Computed values

With LDA, we obtain for an SnS-type monolayer of SnS (at +4% biaxial strain, in a form with the polar displacement turned along the zigzag axis, on the polar form's lattice) (remark: not checked against measurements) a total energy minus that of the polar form of 5.97 meV per 4-atom cell.

With HSE06 on r2SCAN+rVV10 geometries, we obtain for a two-dimensional GeSe monolayer with the SnS-type lattice (non-polar counterpart constrained to the polar unit cell, with +1% strain applied biaxially) (remark: not checked against measurements) a total energy minus that of the polar form of 564.92 meV per 4-atom cell.